1. tetragonal In3MgSr in I-4m2: DFT (r2SCAN) ΔH_f -0.44 eV/atom
2. tetragonal Bi2YLa3 in P-4m2: r²SCAN+rVV10 ΔH_f -0.86 eV/atom
3. SrIr2SnSb in P4/nmm: DFT (r2SCAN) ΔH_f -0.57 eV/atom
4. Rb3U4O12 in R-3m: r²SCAN+U ΔH_f -3.15 eV/atom
5. tetragonal PdMnY2C in P4/mmm: DFT (r2SCAN) ΔH_f -0.55 eV/atom
6. tetragonal ScFeSr2AsO3 in P4/nmm: DFT (r2SCAN) ΔH_f -2.57 eV/atom
7. NaAgSnBr6 in P312: r²SCAN+rVV10 ΔH_f -0.89 eV/atom
8. cubic Rh4Ca3Ge4 in I-43m: DFT (r2SCAN) ΔH_f -0.83 eV/atom
9. tetragonal Ni3ScCa2As4 in P-4m2: DFT (r2SCAN) ΔH_f -0.86 eV/atom
10. tetragonal ZnY2 in I4/mmm: DFT (r2SCAN) ΔH_f -0.24 eV/atom
11. SrIrGa2 in Cmcm: DFT (r2SCAN) ΔH_f -0.62 eV/atom
12. triclinic C6H8Cu2Mo3N6O10 in P-1: r²SCAN+rVV10 ΔH_f -0.78 eV/atom
13. Cs2Rb2OCl2 in I4/mmm: r²SCAN+rVV10 ΔH_f -1.80 eV/atom
14. monoclinic MnLaF7 in P21/c: r²SCAN+U ΔH_f -3.42 eV/atom
15. CaScSe2 in R-3m: DFT (r2SCAN) ΔH_f -2.03 eV/atom
16. C18H18N2O6 in P-1: r²SCAN+rVV10 ΔH_f -0.29 eV/atom
17. monoclinic In2Nb4Ta5 in C2/m: DFT (r2SCAN) ΔH_f 0.02 eV/atom
18. orthorhombic Al6Mn2Hf3 in Pmmn: DFT (r2SCAN) ΔH_f -0.41 eV/atom
19. monoclinic HgBiBr5 in C2/c: r²SCAN+rVV10 ΔH_f -0.63 eV/atom
20. hexagonal InAg2La in P63/mmc: DFT (r2SCAN) ΔH_f -0.38 eV/atom
21. HgBr2·H2O in Cmc21: r²SCAN+rVV10 ΔH_f -0.72 eV/atom
22. triclinic Cr2Na2O7 in P-1: DFT (r2SCAN) ΔH_f -1.95 eV/atom; vs observed: formation enthalpy = -1979 kJ/mol (298 K)
23. monoclinic Pd3MgB in C2: DFT (r2SCAN) ΔH_f -0.48 eV/atom
24. Ag5AsO6 in C2/m: DFT (r2SCAN) ΔH_f -0.48 eV/atom